DFT results

r2SCAN gives the W-for-Ni substitution at the coincidence-type interphase boundary between (110)-oriented NiAl and (0001)-oriented Ru (1 solute per 0.93 nm², 8:15 surface unit cell match, twist angle 30°, Ru strain -0.2% and -2.2%) (remark: this method missed its lab check; an idealized interface, with no sites tried inside the Ru; the conductor would break within itself first) a change in Griffith work of interfacial separation per solute atom (Rice-Wang, negative if embrittling), solute on the NiAl fracture surface of 0.85 eV and a ΔW_sep/A, solute on the NiAl fracture surface of 0.15 J/m².
PBEsol predicts that Au-doped Σ13 (431)[1̄11] symmetric tilt grain boundary in bcc Mo (Γ = 1/1.01 atoms/nm²) (remark: only its sign in r2SCAN was checked against measurements) has a Δ(2γ_int) per solute atom in the Rice-Wang model, solute at its most stable site on either fracture surface (negative = embrittling) of -1.34 eV.